| Compound | Symmetry | Theory | Result |
|---|---|---|---|
| rhombohedral EuLi3MnN3 | R-3 | r2SCAN meta-GGA | mean Bader basin volume (Li) 3.1 Å³; mean Bader basin volume (Eu) 17.5 Å³; mean Bader basin volume (Mn) 10.5 Å³; mean Bader basin volume (N) 17.5 Å³ |
| monoclinic Ir2Ni2V | C2/m | r2SCAN meta-GGA | plasma frequency 4.30 eV; rms Fermi velocity 2.59 ×10⁵ m/s; resistivity times mean free path 7.97 ×10⁻¹⁶ Ω m²; lowest plasma frequency 4.03 eV; highest plasma frequency 4.63 eV; resistivity times mean free path along best axis 7.44 ×10⁻¹⁶ Ω m² |
| hexagonal PaS2 | P-62m | r2SCAN meta-GGA | net moment 0.00 μB per atom |
| tetragonal CaLaPtSr2 | P4/mmm | r2SCAN meta-GGA | states at Fermi level with spin-orbit coupling 0.67 per eV per atom |
| PuRuGaH2 | Cmcm | r2SCAN meta-GGA | states at the Fermi level per eV per atom of its element (Pu 6d) 0.29; states at the Fermi level per eV per atom of its element (Pu 5f) 1.28; states at the Fermi level per eV per atom of its element (Ru 4d) 0.56; states at the Fermi level per eV per atom of its element (Ga 4s) 0.029; states at the Fermi level per eV per atom of its element (Ga 4p) 0.28; states at the Fermi level per eV per atom of its element (H 1s) 0.012 |
| Pt6ZnIn | P4/mmm | r2SCAN meta-GGA | field gradient Vzz (Zn) -0.20 ×10²¹ V/m²; field gradient's asymmetry (Zn) 0.00; quadrupole coupling size (Zn) 0.586 MHz; highest NQR line (Zn) 0.176 MHz; field gradient Vzz (In) 1.00 ×10²¹ V/m²; field gradient's asymmetry (In) 0.00 |
| orthorhombic In4RuSr | Pmma | r2SCAN meta-GGA | quadrupole coupling size (Ru) 22.6 MHz; highest NQR line (Ru) 6.06 MHz |
| monoclinic Ag2CdSe3SiTe | Cm | r²SCAN+rVV10 | elastic constant (C46) 0.0 GPa |
| rhombohedral GeMnO12S3 | R3c | r²SCAN+U | bulk modulus 67 GPa |
| Rb2BaNp2S7 | I4/mmm | r²SCAN+rVV10 | electron density of states mass 4.9 m_e; effective density of conduction states at 300 K 2.7e+20 per cm³; distance to the next conduction band of its spin 0.11 eV; hole mass 1.5 m_e; hole density of states mass 2.1 m_e; effective density of valence states at 300 K 7.5e+19 per cm³ |
| Zr3Cu2Zn9 | Immm | r2SCAN meta-GGA | states at the Fermi level 0.40 per eV per atom |
| ZrP2 | I4/mcm | r2SCAN meta-GGA | states at the Fermi level 0.14 per eV per atom |